Computed values

r²SCAN predicts that Re on Al's site in YAG (Y3Al5O12) (space group Ia-3d) (on the 16a site with 6 O neighbours at a mean 1.92 Å) has a nearest-neighbour Re–O distance, charge state -2 of 2.12 Å and a Re off-site displacement, q = -2 of 0.35 Å.